Computed values

| Crystal | System | Method | Remark | Result |
|---|---|---|---|---|
| model 3 of the SiO2/Si(001) interface | Si dangling bond (backed by three Si, a model of the Pb1 centre) near the interface, 1.1 Å into the Si from interface 1, Fermi level at the VBM of Si, against H2 molecules | DFT-r2SCAN | one site in one model; not checked against measurements | formation energy of the charge state +1 defect from the hydrogen-passivated site 1.12 eV; formation energy of the charge state 0 defect from the hydrogen-passivated site 0.99 eV; formation energy of the charge state -1 defect from the hydrogen-passivated site 1.82 eV |
| C dangling bond back-bonded to three Si atoms near the SiO2/4H-SiC(1-100) interface | 0.4 Å into the 4H-SiC from interface 1, Fermi level at the VBM of 4H-SiC, against H2 molecules | DFT-r2SCAN | one site in one model; not checked against measurements | formation energy of the charge state 0 defect from the hydrogen-passivated site 2.15 eV; formation energy of the charge state -1 defect from the hydrogen-passivated site 3.53 eV |
| dangling bond on a silicon atom with two nitrogen and one oxygen nearest neighbors, in the vicinity of the Si4O5N2/Si(001) interface | a-Si4O5N2, 4.1 Å from interface 1, E_F at Si VBM, chemical potential from the H2 molecule | HISS | one site in one model; not checked against measurements | formation energy of the charge state +1 defect from the hydrogen-passivated site 0.71 eV; formation energy of the charge state 0 defect from the hydrogen-passivated site 0.77 eV; formation energy of the charge state -1 defect from the hydrogen-passivated site 2.44 eV |
| Si2N2O layer on Si(001) | Si dangling bond (backed by three Si, a centre of the Pb family) near the interface, 0.9 Å into the Si from interface 1, Fermi level at the VBM of Si, against H2 molecules | DFT-r2SCAN | one site in one model; not checked against measurements | formation energy of the charge state +1 defect from the hydrogen-passivated site 1.00 eV; formation energy of the charge state 0 defect from the hydrogen-passivated site 0.91 eV; formation energy of the charge state -1 defect from the hydrogen-passivated site 1.77 eV |